{"formula": "In2Zn3O6", "sg": "P21/m", "case": "(0 0 1) slab, terminated by 3 O over 3 Zn, from the bulk band edges", "xc": "DFT-HSE06", "E_vac − E_VBM [eV]": 7.2}
{"formula": "CdLuCsTe3", "sg": "Cmcm", "case": "(0 1 1) slab, terminated by Cd over Te, from the bulk band edges", "xc": "DFT-HSE06", "E_vac − E_VBM [eV]": 4.9}
{"formula": "RbLiF2", "sg": "C2/c", "case": "(010) surface, ending in 2 Li over F, from the bulk band edges", "xc": "DFT-r2SCAN", "E_vac − E_VBM [eV]": 7.1}
{"formula": "ordered CdTe0.25Se0.25S0.5", "sg": "I-42m", "case": "(0 0 1) slab, terminated by a half layer of Cd over TeSe, from the bulk band edges", "xc": "DFT-HSE06", "E_vac − E_VBM [eV]": 5.8}
{"formula": "rubidium iron pyrophosphate", "sg": "P21/c", "case": "(1 1 0) slab, terminated by O over a half layer of Rb2O2 and Rb, from the bulk band edges", "xc": "DFT-HSE06", "E_vac − E_VBM [eV]": 7.8}
{"formula": "sodium arsenide", "sg": "P63/mmc", "case": "(0001) slab, terminated by Na over NaAs, from the bulk band edges", "xc": "DFT-HSE06", "E_vac − E_VBM [eV]": 3.0}
{"formula": "Al2CaGe2O8", "sg": "P-3", "case": "(0001) slab, terminated by a half layer of Ca over 3 O, from the bulk band edges", "xc": "DFT-r2SCAN", "E_vac − E_VBM [eV]": 5.7}
{"formula": "CdAg2SiSe3S", "sg": "Cm", "case": "(0 0 1) slab, terminated by a half layer of Ag over Se, from the bulk band edges", "xc": "DFT-HSE06", "E_vac − E_VBM [eV]": 5.5}
{"formula": "BaSrFe4O8", "sg": "P-31m", "case": "(10-10) surface, ending in BaSrO2 over Fe2O3, from the bulk band edges", "xc": "r2SCAN+U", "E_vac − E_VBM [eV]": 4.9}
{"formula": "CaFeTi2O6", "sg": "P42/nmc", "case": "(100) surface, ending in 3 O over O, from the bulk band edges", "xc": "DFT-HSE06", "E_vac − E_VBM [eV]": 5.7}
{"formula": "ordered Mg0.5Zn0.5SnAs2", "sg": "I-4", "case": "(1 0 1) slab, terminated by a half layer of As over Mg, from the bulk band edges", "xc": "r2SCAN+rVV10", "E_vac − E_VBM [eV]": 4.5}
{"formula": "ordered Ga0.5Al1.5O3", "sg": "P-1", "case": "(1 0 0) slab, terminated by 2 O over 2 Al, from the bulk band edges", "xc": "DFT-HSE06", "E_vac − E_VBM [eV]": 9.2}
{"formula": "RbCaBr3", "sg": "Pnma", "case": "(010) surface, ending in RbBr over Br, from the bulk band edges", "xc": "r2SCAN+rVV10", "E_vac − E_VBM [eV]": 6.3}
{"formula": "strontium magnesium fluoride", "sg": "Cmc21", "case": "(1 0 0) slab, terminated by SrMgF4 over SrMgF4, from the bulk band edges", "xc": "DFT-r2SCAN", "E_vac − E_VBM [eV]": 7.9}
{"formula": "CaO2", "sg": "C2/c", "case": "(111) surface, ending in O over Ca, O and O, from the bulk band edges", "xc": "DFT-r2SCAN", "E_vac − E_VBM [eV]": 4.7}
{"formula": "CsNH2SO3", "sg": "P21/c", "case": "(100) surface, ending in O over Cs, from the bulk band edges", "xc": "DFT-HSE06", "E_vac − E_VBM [eV]": 7.3}
{"formula": "CeK3P2S8", "sg": "P21/c", "case": "(0 1 0) slab, terminated by K over K and S, from the bulk band edges", "xc": "DFT-HSE06", "E_vac − E_VBM [eV]": 5.2}
{"formula": "zinc tungstate", "sg": "P2/c", "case": "(0 1 0) slab, terminated by 2 O over Zn, from the bulk band edges", "xc": "DFT-HSE06", "E_vac − E_VBM [eV]": 8.2}
{"formula": "Ba5B4O10F2", "sg": "C2/c", "case": "(1 0 0) slab, terminated by a half layer of Ba over O, from the bulk band edges", "xc": "DFT-r2SCAN", "E_vac − E_VBM [eV]": 3.6}
{"formula": "Mo2BaTeO9", "sg": "P21", "case": "(0 0 1) slab, terminated by Ba over O, from the bulk band edges", "xc": "DFT-HSE06", "E_vac − E_VBM [eV]": 6.5}
{"formula": "WY6O12", "sg": "R-3", "case": "(11-20) slab, terminated by Y over O, from the bulk band edges", "xc": "DFT-HSE06", "E_vac − E_VBM [eV]": 5.0}
{"formula": "manganese(IV) selenite", "sg": "P21/c", "case": "(0 0 1) slab, terminated by O over Mn, from the bulk band edges", "xc": "DFT-HSE06", "E_vac − E_VBM [eV]": 8.7}
{"formula": "Rb2AgS3C3N3", "sg": "P21/c", "case": "(1 1 0) slab, terminated by Rb over N and N, from the bulk band edges", "xc": "DFT-HSE06", "E_vac − E_VBM [eV]": 5.6}
{"formula": "β-AlGaO3", "case": "(2 0 -1) slab, terminated by a half layer of Al over 2 O, from the bulk band edges", "xc": "DFT-HSE06", "E_vac − E_VBM [eV]": 8.5}
{"formula": "CsNiF3", "sg": "R-3m", "case": "(10-11) surface, ending in half a plane of CsF over Cs, from the bulk band edges", "xc": "r2SCAN+U", "E_vac − E_VBM [eV]": 6.1}
{"formula": "SnN2Se2", "sg": "C2/m", "case": "(0 0 1) slab, terminated by N over N, from the bulk band edges", "xc": "r2SCAN+rVV10", "E_vac − E_VBM [eV]": 6.3}
{"formula": "BaAg2SiS4", "sg": "I222", "case": "(010) surface, ending in 2 S over BaAg2Si, from the bulk band edges", "xc": "DFT-r2SCAN", "E_vac − E_VBM [eV]": 5.0}
{"formula": "Y3Si2O8Cl", "sg": "Pnma", "case": "(0 1 0) slab, terminated by O over YO, from the bulk band edges", "xc": "DFT-HSE06", "E_vac − E_VBM [eV]": 8.5}
{"formula": "tellurium dioxide", "sg": "C2/c", "case": "(1 0 0) slab, terminated by O over Te, from the bulk band edges", "xc": "r2SCAN+rVV10", "E_vac − E_VBM [eV]": 7.1}
{"formula": "Al3Na5F14", "sg": "P4/mnc", "case": "(1 0 1) slab, terminated by F over F and F, from the bulk band edges", "xc": "DFT-r2SCAN", "E_vac − E_VBM [eV]": 9.4}
{"formula": "TiMnS4", "sg": "P2/m", "case": "(0 0 1) slab, terminated by 2 S over MnTi, from the bulk band edges", "xc": "r2SCAN+rVV10", "E_vac − E_VBM [eV]": 5.9}
{"formula": "TaCsB2O6", "sg": "Pmn21", "case": "(1 0 0) slab, terminated by O over O and B, from the bulk band edges", "xc": "DFT-r2SCAN", "E_vac − E_VBM [eV]": 8.0}